Simulation summary

Within WC, FePt$_{3}$Cd$_{2}$ in P4/mmm (on the lattice of FePt3Zn2) is found to have a calculated E$_{g}$ of 0.00 eV.
PdLi4 in Immm was studied in DFT-HSE06, where its calculated E$_{g}$ equals 0.00 eV.
Experimentally, unstrained SnSe (Pnma) has a band gap of 0.9 eV (approximate). orthorhombic stannous selenide in Pnma (+1.2% shear strain between [100] and [010]) was studied in DD-RSH-CAM, where its calculated E$_{g}$ equals 0.96 eV.
As measured, CdSe (P63mc) has a band gap of 1.74 eV (300 K). Within PBE0, CdSe (cadmium(II) selenide) in P4$_{2}$/mnm is found to have a calculated E$_{g}$ of 2.13 eV.
CoNiSi2 in P21 (+5.4% shear strain between [010] and [001]) was studied in WC, where its calculated E$_{g}$ equals 0.00 eV.
TlIBr6 in P-1 (on the lattice of KIBr6) was studied in DFT-r2SCAN, where its calculated E$_{g}$ equals 1.87 eV.
Co$_{3}$Pd$_{5}$ in P4/mmm (+1.5% biaxial strain in the (001) plane) was studied in DFT-HSE06, where its calculated E$_{g}$ equals 0.00 eV.
In experiments on unstrained InSb (zincblende, F-43m), the band gap is 0.18 eV (298 K). InSb (indium monoantimonide) in Pmna (+3% uniaxial strain along [001]) was studied in DFT-HSE06, where its calculated E$_{g}$ equals 0.00 eV.
C$_{4}$H$_{10}$N$_{2}$O$_{2}$ in Pnma (+0.8% biaxial strain in the (100) plane) was studied in r2SCAN+D3(BJ), where its calculated E$_{g}$ equals 4.82 eV.
ordered In$_{0.25}$Al$_{0.75}$As$_{0.25}$Sb$_{0.75}$ in Pmm2 (on the lattice of InAl3PSb3) was studied in DFT-HSE06, where its calculated E$_{g}$ equals 1.25 eV.
Within DFT-HSE06, SiBi4Se7 in P-3m1 (-3% biaxial strain in the (0001) plane) is found to have a calculated E$_{g}$ of 0.87 eV.
Within HSE06+D3, C$_{34}$H$_{44}$ in P-1 (at 1.5 GPa) is found to have a calculated E$_{g}$ of 2.10 eV.
Within r2SCAN0, Na$_{2}$O (sodium monoxide) in Fd-3m (-2% biaxial strain in the (111) plane) is found to have a calculated E$_{g}$ of 3.14 eV.
Within DD-RSH-CAM, ScZrTaO6 in P42nm (+2.25% shear strain between [001] and [110]) is found to have a calculated E$_{g}$ of 5.84 eV.
Measurements on FeVO4 (P-1) find an optical gap of 2.1 eV. Within DFT-r2SCAN, FeVO$_{4}$ (iron orthovanadate) in C2/m (remark: not the ground state) is found to have a calculated E$_{g}$ of 0.49 eV.
Within DFT-PBEsol, Al5PAs4 in Imm2 (on the lattice of Ga5PAs4) is found to have a calculated E$_{g}$ of 1.27 eV.